With PBEsol on rescaled r²SCAN geometries, we obtain for decohesion at a (111) layer of sulfur atoms substituting for copper in Cu (Fm-3m) (6.03 S atoms/nm² (1 per 3 primitive surface cells), charge-neutral supercell, cleaved between atomic layers 2.06 Å apart) (remark: not checked against measurements) a rigid ΔW_sep per S atom (doped minus pure crystal) of -1.30 eV, a σ_max of the rigid traction–separation curve (estimated at the r²SCAN peak position) of 14.8 GPa and a peak traction change Δσ_max/σ_max,0 relative to the pure crystal (estimated at the r²SCAN peak opening) of -37.5 %.